Computed values

At the BEEF-vdW level, RbSiH2 in C2 shows a directionally averaged hole effective mass (harmonic mean) of 2.133 m_e.
According to DFT (LDA), FrK2TaO4 in I-42m has a directionally averaged hole effective mass (harmonic mean) of 2.204 m_e.
According to WC, Ca3Se2Te in P-3m1 has a directionally averaged hole effective mass (harmonic mean) of 0.398 m_e.
According to r²SCAN+rVV10, CdSb2S4 in C2/m has a directionally averaged hole effective mass (harmonic mean) of 0.752 m_e.
According to DFT (LDA), MgBe3C8 in Immm (remark: doubtful) has a directionally averaged hole effective mass (harmonic mean) of 0.936 m_e.
At the DFT (r2SCAN) level, ordered In0.4Sc0.6N in C2/m (remark: doubtful) shows a directionally averaged hole effective mass (harmonic mean) of 0.529 m_e.
According to DFT (r2SCAN), PtTeO4 in I-4 (remark: doubtful) has a directionally averaged hole effective mass (harmonic mean) of 3.124 m_e.
At the DFT (LDA) level, ordered Al0.5In1.5O3 in R3 (remark: doubtful) shows a directionally averaged hole effective mass (harmonic mean) of 2.645 m_e.
At the DFT (r2SCAN) level, Al2Ga2SnAs2Se in C2 (remark: doubtful) shows a directionally averaged hole effective mass (harmonic mean) of 0.249 m_e.
According to DFT (r2SCAN), Rb2CuAgZn2Se4 in C2/m (remark: doubtful) has a directionally averaged hole effective mass (harmonic mean) of 0.806 m_e.
At the DFT (r2SCAN) level, As2GeO5 in Cmc21 (remark: doubtful) shows a directionally averaged hole effective mass (harmonic mean) of 2.301 m_e.
According to DFT (PBEsol), Na2MgI4 in I4/mmm (remark: doubtful: two programs disagree under PBEsol) has a directionally averaged hole effective mass (harmonic mean) of 0.949 m_e.
According to DFT (PBEsol), MgCa2S3 in Immm has a directionally averaged hole effective mass (harmonic mean) of 0.490 m_e, a G_Hill of 42.75 GPa, a VRH-averaged elastic modulus E of 105.4 GPa, a Voigt-Reuss-Hill Poisson ratio ν_VRH of 0.233 and a longitudinal sound speed in the polycrystalline material of 6.776 km s⁻¹.
According to rMGGAC, ordered GaAs0.8Sb0.2 in I-4m2 has a directionally averaged hole effective mass (harmonic mean) of 0.193 m_e.
At the DFT (PBEsol) level, HfTa2O7 in Pa-3 shows a directionally averaged hole effective mass (harmonic mean) of 5.547 m_e, a G_Hill of 29.05 GPa, a VRH-averaged elastic modulus E of 74.25 GPa, an elastic stiffness c11 of 104.6 GPa and an elastic stiffness c12 of 31.32 GPa.
According to DFT (PBEsol), Cu2TiS3 in C2/m (remark: doubtful: the gap is so narrow that the bands may be inverted) has a directionally averaged hole effective mass (harmonic mean) of 0.652 m_e.
According to r²SCAN+D3(BJ), LiInO2 in I-42d has a directionally averaged hole effective mass (harmonic mean) of 0.915 m_e and a maximum zone-centre vibrational frequency of the computational cell of 618.4 cm-1.
At the DFT (r2SCAN) level, Mg2Cd2Se3Te in Pm shows a directionally averaged hole effective mass (harmonic mean) of 0.378 m_e.
At the DFT (PBEsol) level, ordered Al0.5Ga1.5Te3 in P1 shows a directionally averaged hole effective mass (harmonic mean) of 0.276 m_e, a G_Hill of 17.61 GPa, a VRH-averaged elastic modulus E of 43.37 GPa, a Voigt-Reuss-Hill Poisson ratio ν_VRH of 0.232 and a longitudinal sound speed in the polycrystalline material of 3.056 km s⁻¹.
According to vdW-DF2, AgZnCl3 in Cmc21 has a directionally averaged hole effective mass (harmonic mean) of 2.972 m_e, a G_Hill of 3.96 GPa, a VRH-averaged elastic modulus E of 11.15 GPa and a Voigt-Reuss-Hill Poisson ratio ν_VRH of 0.408.
At the hybrid DFT (HSE06) level, KCdSbCl6 in P312 (remark: doubtful) shows a directionally averaged hole effective mass (harmonic mean) of 6.357 m_e.
At the DFT (PBEsol) level, Ag2GaBS4 in I-4 shows a directionally averaged hole effective mass (harmonic mean) of 0.750 m_e.
At the DFT (PBEsol) level, GaAlBP3 in P3m1 shows a directionally averaged hole effective mass (harmonic mean) of 0.273 m_e, a G_Hill of 60.24 GPa, a VRH-averaged elastic modulus E of 150.2 GPa, an elastic stiffness c11 of 174.1 GPa and an elastic stiffness c12 of 52.01 GPa.
According to DFT (r2SCAN), KRbLaSbSe4 in P2/m (remark: doubtful) has a directionally averaged hole effective mass (harmonic mean) of 0.784 m_e.
At the DFT (PBEsol) level, LiYRhSb in F-43m shows a directionally averaged hole effective mass (harmonic mean) of 0.313 m_e, a G_Hill of 55.88 GPa, a VRH-averaged elastic modulus E of 142.8 GPa, an elastic stiffness c11 of 161.8 GPa and an elastic stiffness c12 of 79.51 GPa.
According to mTASK, Na2HOBr in P21/m (remark: doubtful) has a directionally averaged hole effective mass (harmonic mean) of 1.389 m_e.
At the DFT (PBEsol) level, Ca2AlTaO6 in Fm-3m (remark: doubtful) shows a directionally averaged hole effective mass (harmonic mean) of 1.123 m_e.
At the TASK level, MgBe2Se3 in Cc shows a directionally averaged hole effective mass (harmonic mean) of 0.532 m_e.
According to r²SCAN+SOC, TlRhF6 in R-3 (remark: doubtful) has a directionally averaged hole effective mass (harmonic mean) of 7.476 m_e.
At the mTASK level, ZnHfN2 in I-42d (remark: doubtful) shows a directionally averaged hole effective mass (harmonic mean) of 1.036 m_e.
At the rev-vdW-DF2 level, LiTlS in P4/nmm (remark: doubtful) shows a directionally averaged hole effective mass (harmonic mean) of 0.899 m_e.
At the DFT (PBEsol) level, CsRb3HFBr2 in Pm (remark: doubtful) shows a directionally averaged hole effective mass (harmonic mean) of 2.466 m_e.